Simulation summary

HSE06 on r2SCAN geometries run on underdense amorphous InGaZnO4 of density 5.24 g/cm³, Zn atom (bonded to 4 O; 2.52 Å from the defect) at interstitial H (charge -1; as a hydroxyl; nearest metals Ga at 2.5 Å, Zn at 2.5 Å, In at 2.7 Å, Zn at 3.0 Å and In at 3.1 Å) (remark: such values missed their lab check; a learned potential made the glass; it may ionize in a larger cell; metals trap two of the electrons, and in HSE06 such forms are almost never as stable as charge +1; includes a lasting rearrangement of the glass) finished: ⁶⁷Zn quadrupole coupling constant (C_Q) = 26.9 MHz
r2SCAN meta-GGA run on amorphous gallium zinc oxide with an atomic Ga:Zn ratio of 1:5, Zn atom (bonded to 4 O; 2.93 Å from the defect) at interstitial H (charge +1; as a hydroxyl; nearest metals Zn at 2.3 Å, Zn at 2.4 Å, Zn at 2.5 Å, Zn at 2.7 Å and Zn at 2.7 Å) (remark: such values missed their lab check; a learned potential made the glass; includes a lasting rearrangement of the glass) finished: ⁶⁷Zn quadrupole coupling constant (C_Q) = 19.8 MHz, electric field gradient asymmetry parameter = 0.64